Compound  System  Theory  Remark  Molecular adsorption energy (negative if bound) [eV]
bare Ru(0001) slab  tetrakis(tert-butoxo)hafnium adsorbed on a full inhibitor layer of (dimethylamino)trimethylsilane (bound by SiMe3(NMe2) → SiC5H14N* + ½ H2; 1.9 per nm²), 1.57 nm² cell  r2SCAN+rVV10  not checked against measurements  -0.46
methylated amorphous SiO2 (a model of SiOCH), with 2.8 Si-CH3 and 1.4 OH per nm²  H2 adsorbed on a full inhibitor layer of HCOOH (bound by HCOOH + OH* → CHO2* + H2O; 1.4 per nm²), 1.45 nm² cell  optB88-vdW//r2SCAN+rVV10  r2SCAN+rVV10 missed its lab check on layers' densities and losses; one patch of a glass that a learned potential made; the slab may have a lower form  -0.13